Simulation summary

Within DFT-PBE, cubic Zr₃Ni₂₀B₆ in Fm3̄m, #225 is found to have a lattice constant a of 10.68 Å. As measured, Zr3Ni20B6 (Fm-3m) has a = 10.594 Å (Cr23C6 type (tau)).

trigonal InAlAsSb in P3m1, #156 was studied in PBE+rVV10L (remark: without LO-TO splitting), where its highest zone-center phonon equals 335 cm-1.

A-type yttrium(III) oxide (ε_biax = -2% in the (101̄0) plane) was studied in DFT-PBEsol, where its energy relative to the unstrained cell equals 4.999 meV/atom and its mean in-plane stress, positive in tension equals -2.869 GPa.

Within MACE-MPA-0 (machine-learned potential), Ca2OsH6 in Fm-3m is found to have a volume of 10.6 Å³/atom.